{"formula": "LiCuTe", "sg": "F-43m", "xc": "HSEsol", "E_form [eV per atom]": -0.70}
{"formula": "rhombohedral Fe5VTi6N2", "sg": "R-3m", "xc": "DFT (r2SCAN)", "E_form [eV per atom]": -0.71}
{"formula": "LaIBr", "sg": "R3m", "xc": "r²SCAN+D4", "E_form [eV per atom]": -1.87}
{"formula": "hexagonal CoSc6Sb2", "sg": "P-62m", "xc": "DFT (PBEsol)", "E_form [eV per atom]": -0.65}
{"formula": "orthorhombic NbLuO3", "sg": "Pbca", "xc": "DFT (r2SCAN)", "E_form [eV per atom]": -3.29}
{"formula": "rhombohedral Ru3TiSr5BaSbO18", "sg": "R3", "xc": "DFT (r2SCAN)", "E_form [eV per atom]": -2.36}
{"formula": "hexagonal Os5Mo2Th3", "sg": "P-6m2", "xc": "DFT (r2SCAN)", "E_form [eV per atom]": -0.17}
{"formula": "Nb5Ge3", "sg": "I4/mcm", "xc": "DFT (r2SCAN)", "E_form [eV per atom]": -0.54}
{"formula": "monoclinic InAg3GeO5", "sg": "P2_1/m", "xc": "r²SCAN+rVV10", "E_form [eV per atom]": -1.11}
{"formula": "orthorhombic Ba3B2", "sg": "Cmcm", "xc": "DFT (r2SCAN)", "E_form [eV per atom]": -0.10}
{"formula": "monoclinic Al6Be3GeSi2N12", "sg": "Pc", "xc": "DFT (r2SCAN)", "E_form [eV per atom]": -1.39}
{"formula": "triclinic LaGeO6P", "sg": "P-1", "xc": "r²SCAN+rVV10", "E_form [eV per atom]": -2.79}